formula	symmetry	experimental value	functional	result
CuZn2AlTe4	I-42m	-	BEEF-vdW	crystal density 5.16 g/cm³
Cu2O4Ru	Imma, No. 74	-	r2SCAN	crystal density 6.40 g/cm³; energy relative to the most stable decomposition products 69 meV atom⁻¹; cohesive energy of the solid 4.52 eV per atom; density of states at the Fermi energy 0.15 per eV per atom
SrZr2NbN5	Pbca	-	r2SCAN	crystal density 6.05 g/cm³; energy relative to the most stable decomposition products -38 meV atom⁻¹; cohesive energy of the solid 6.41 eV per atom
N5PrWZn3	P21, No. 4	-	r2SCAN	crystal density 7.19 g/cm³; energy relative to the most stable decomposition products 61 meV atom⁻¹
La3SbSi3	Immm, No. 71	-	r2SCAN	crystal density 5.22 g/cm³; energy relative to the most stable decomposition products 87 meV atom⁻¹; cohesive energy of the solid 4.95 eV per atom; density of states at the Fermi energy 0.40 per eV per atom
Co8CuMnY2	P-6m2, No. 187	-	r2SCAN	crystal density 7.53 g/cm³; energy relative to the most stable decomposition products 61 meV atom⁻¹; cohesive energy of the solid 4.51 eV per atom; density of states at the Fermi energy 0.73 per eV per atom
Cu3Pd4Ti	Im-3m, No. 229	-	r2SCAN	crystal density 10.07 g/cm³; energy relative to the most stable decomposition products 83 meV atom⁻¹; cohesive energy of the solid 4.39 eV per atom; density of states at the Fermi energy 0.48 per eV per atom
LaMnFeCrN4	P1	-	r2SCAN	crystal density 6.07 g/cm³; energy relative to the most stable decomposition products 85 meV atom⁻¹; cohesive energy of the solid 5.09 eV per atom; density of states at the Fermi energy 0.13 per eV per atom
BiCuO3	R3c, No. 161	-	r2SCAN	crystal density 9.09 g/cm³; energy relative to the most stable decomposition products 64 meV atom⁻¹; cohesive energy of the solid 3.86 eV per atom
Hf2VN4	C2/m	-	r2SCAN	crystal density 8.75 g/cm³; energy relative to the most stable decomposition products 36 meV atom⁻¹; cohesive energy of the solid 6.82 eV per atom
LaO2Zr	P3, No. 143	-	r2SCAN	crystal density 6.45 g/cm³; energy relative to the most stable decomposition products 155 meV atom⁻¹; cohesive energy of the solid 6.72 eV per atom; density of states at the Fermi energy 0.27 per eV per atom
AsFeO6Y	P312, No. 149	-	r2SCAN+U+rVV10	crystal density 5.28 g/cm³; energy relative to the most stable decomposition products 124 meV atom⁻¹
Ce6Fe2Ga	Immm, No. 71	-	r2SCAN	crystal density 7.15 g/cm³; energy relative to the most stable decomposition products 137 meV atom⁻¹; cohesive energy of the solid 4.01 eV per atom; density of states at the Fermi energy 1.14 per eV per atom
CoMn6Nb4Si	P-3m1, No. 164	-	PBEsol	crystal density 8.59 g/cm³; energy relative to the most stable decomposition products 13 meV atom⁻¹; density of states at the Fermi energy 1.13 per eV per atom
MnSO4·H2O	C2/c	density = 2.95 g/cm³ (szmikite)	r2SCAN+U	crystal density 2.91 g/cm³; energy relative to the most stable decomposition products -17 meV atom⁻¹
SrSn2Sb2As4	P-3m1	-	r2SCAN	crystal density 5.91 g/cm³; cohesive energy of the solid 3.11 eV per atom; density of states at the Fermi energy 0.039 per eV per atom
AuYZn4	P-6m2, No. 187	-	r2SCAN	crystal density 8.77 g/cm³; energy relative to the most stable decomposition products 17 meV atom⁻¹; cohesive energy of the solid 2.67 eV per atom; density of states at the Fermi energy 0.33 per eV per atom
LiMo4N8V2	Pbam, No. 55	-	r2SCAN	crystal density 6.90 g/cm³; energy relative to the most stable decomposition products 22 meV atom⁻¹; cohesive energy of the solid 5.63 eV per atom; density of states at the Fermi energy 0.33 per eV per atom
Ir2O7Ti	Cmmm, No. 65	-	r2SCAN+rVV10	crystal density 7.26 g/cm³; energy relative to the most stable decomposition products 260 meV atom⁻¹; cohesive energy of the solid 5.36 eV per atom
BaMgTe4Zr	I-4, No. 82	-	r2SCAN+rVV10	crystal density 4.75 g/cm³; energy relative to the most stable decomposition products 175 meV atom⁻¹; cohesive energy of the solid 4.04 eV per atom
BaInN5Nb2	Pnma, No. 62	-	r2SCAN+rVV10	crystal density 5.86 g/cm³; energy relative to the most stable decomposition products 18 meV atom⁻¹; cohesive energy of the solid 5.69 eV per atom
N6SiW3	Cm, No. 8	-	r2SCAN	crystal density 10.51 g/cm³; energy relative to the most stable decomposition products 14 meV atom⁻¹; cohesive energy of the solid 6.46 eV per atom; density of states at the Fermi energy 0.01 per eV per atom
O7SbVZr	Pnma, No. 62	-	r2SCAN+rVV10	crystal density 4.34 g/cm³; energy relative to the most stable decomposition products -8 meV atom⁻¹; cohesive energy of the solid 5.92 eV per atom
HfS5Zn3	Pmma, No. 51	-	r2SCAN+rVV10	crystal density 4.94 g/cm³; energy relative to the most stable decomposition products 65 meV atom⁻¹; cohesive energy of the solid 4.20 eV per atom